Calculated properties

Crystal  Case  Theory  Remark  Result
bare monoclinic ZrO2(001)  etch step HCl(g) → Cl (on 2 Zr) + H (on 1 O), with the surface's O-Zr formed (HCl splitting its H-Cl bond, starting over Zr and O), 1.07 nm² cell  r2SCAN+rVV10  the surface is metastable, as it has a lower form  ZPE(product) − ZPE(separated reactants) 0.15 eV
Si4O5N2 (amorphous)  reaction Si-N + HCl → Si-Cl + H-N of one molecule with one Si-N bond, single representative site, d(Si–N) = 1.71 Å, attacked Si coordination: 1 O + 3 N, leaving N coordination: 3 Si, ∠Si–N–Si = 113° and 119° to the breaking bond  r2SCAN+rVV10  a learned potential made the glass; the attacked bond doesn't fully break  zero-point energy correction to the reaction energy (relative to the free gas and the empty glass) 0.16 eV